Computed values

## gas-phase reaction Si(CH3)3(OCH3) + cyclo[NHSiH2NHSiH2] → Si(CH3)3(NHSiH2NHSiH2OCH3), second reactant: a molecular model of a silazane ring of two Si; surface modeled: silicon nitride
ωB97X-D3(BJ) results
remark: a structure keeps a stray imaginary mode
Si-N distance (reacting bond in the second reactant): 1.73 Å
Si-N Mayer bond order (reacting bond in the second reactant): 1.05
Hirshfeld charge on the Si at the reaction site in the second reactant: 0.42 e